Simulation summary

We ran HSE06-D3(BJ)//r2SCAN+rVV10 on the reaction C5H9O2* + H2 → tBuCOOH + H* at a full inhibitor layer of pivalic acid (bound by tBuCOOH + NH2* → C5H9O2* + NH3; 3.4 per nm²) on amorphous Si3N4 film surface with NH2 and NH site densities of 4.3 and 4.3 nm⁻², respectively (lateral cell area: 1.16 nm²) (remark: r2SCAN+rVV10 missed its lab check on layers' densities and losses; a higher saddle may lie on the way; its edge-sharing tetrahedra may be unusually reactive; one patch of a glass that a learned potential made; the slab has a lower form) and found that its ETS relative to the separated reactants is 1.83 eV and its largest barrier from any local minimum along the path is 1.81 eV.
We ran r2SCAN+rVV10 on the reaction Ru(PhEt)(Et-chd) → Ru(PhEt)* + Et-chd* (Ru(PhEt)(Et-chd) = (1-ethyl-1,4-cyclohexadiene)(ethylbenzene)ruthenium) at a full inhibitor layer of 3-hexyne (bound by hexyne → C6H9* + ½ H2; 3.2 per nm²) on bare Ru(0001) (1.57 nm² cell) (remark: not checked against measurements; a structure isn't fully relaxed; from a constrained structure, not a true saddle; its electronic state is in doubt; the inhibitors move aside, over an unknown barrier) and found that its ETS relative to the separated reactants is 7.25 eV, its activation energy from the adsorbed state is 8.04 eV and its transition-state energy difference between the inhibited and uninhibited surfaces (inhibited − uninhibited, each at its best site) is 9.36 eV.
We ran optB88-vdW//r2SCAN+rVV10 on the reaction Mo(NtBu)2(NMe2)2 → Mo(NtBu)(NMe2)2* + NtBu* (Mo(NtBu)2(NMe2)2 = bis(tert-butylimido)bis(dimethylamido)molybdenum) at a full inhibitor layer of 3-hexyne (bound by hexyne → C6H9* + ½ H2; 3.3 per nm²), less one molecule per cell, on clean (110) surface of molybdenum (lateral cell area: 1.54 nm²) (remark: not checked against measurements; a higher saddle may lie on the way; from a constrained structure, not a true saddle; the inhibitors move aside, over an unknown barrier) and found that its ETS relative to the separated reactants is 2.33 eV, its activation energy from the adsorbed state is 3.50 eV and its transition-state energy difference between the inhibited and uninhibited surfaces (inhibited − uninhibited, each at its best site) is 6.55 eV.
We ran r2SCAN+rVV10 on the reaction WCl5 → WCl4* + Cl* at a full inhibitor layer of aniline (bound by aniline → C6H6N* + ½ H2; 2.0 per nm²) on bare W(110) (1.48 nm² cell) (remark: not checked against measurements; from a constrained structure, not a true saddle; the inhibitors move aside, over an unknown barrier) and found that its ETS relative to the separated reactants is -3.96 eV and its activation energy from the adsorbed state is 0.67 eV.
We ran optB88-vdW//r2SCAN+rVV10 on the reaction O-H* + AlMe2(OiPr) → O-AlMe2* + iPrOH (AlMe2(OiPr) = isopropoxodimethylaluminium) on amorphous Al2O3 with 7.2 OH/nm² (lateral cell area: 1.11 nm²) (remark: r2SCAN+rVV10 missed its lab check on barriers; an unconfirmed saddle; one patch of a glass that a learned potential made; the slab has a lower form) and found that its ETS relative to the separated reactants is -2.41 eV.
When the reaction [C5H9O2]* + MoCl5 → Cl* + [C5H9O2]MoCl4 at a full inhibitor layer of pivalic acid (bound by tBuCOOH + OH* → C5H9O2* + H2O; 2.8 per nm²), less one molecule per cell, on amorphous SiO2 with 4.1 OH/nm² (lateral cell area: 1.45 nm²) is calculated with HSE06-D3(BJ)//r2SCAN+rVV10 (remark: not checked against measurements; a higher saddle may lie on the way; an unconfirmed saddle; one patch of a glass that a learned potential made; the slab has a lower form), the ETS relative to the separated reactants is 1.28 eV and the activation energy from the adsorbed state is 2.40 eV.
When the reaction C5HF6O2* + H2O → Hhfac + OH* at a full inhibitor layer of hexafluoroacetylacetone (enol) (bound by Hhfac → C5HO2F6* + ½ H2; 2.7 per nm²) on clean (111) surface of copper (lateral cell area: 1.48 nm²) is calculated with optB88-vdW//r2SCAN+rVV10 (remark: r2SCAN+rVV10 missed its lab check on layers' densities and losses), the ETS relative to the separated reactants is 0.54 eV, the adsorbed-product state energy with respect to the isolated reactants is 0.50 eV, the reaction energy from the separated reactants to the separated products is 0.80 eV and the energy required to desorb the gaseous product is 0.30 eV.
When the reaction O-H* + Hf(NMe2)4 → O-Hf(NMe2)3* + HNMe2 (Hf(NMe2)4 = tetrakis(dimethylamido)hafnium) at a full inhibitor layer of acetylacetone (enol) (bound by Hacac + OH* → C5H7O2* + H2O; 3.3 per nm²), less one molecule per cell, on amorphous HfO2 with 6.7 OH/nm² (lateral cell area: 1.19 nm²) is calculated with rev-vdW-DF2//r2SCAN+rVV10 (remark: not checked against measurements; a surface atom is drawn up, over an unknown barrier; an unconfirmed saddle; one patch of a glass that a learned potential made), the ETS relative to the separated reactants is 0.81 eV, the activation energy from the adsorbed state is 1.43 eV and the transition-state energy difference between the inhibited and uninhibited surfaces (inhibited − uninhibited, each at its best site) is 2.48 eV.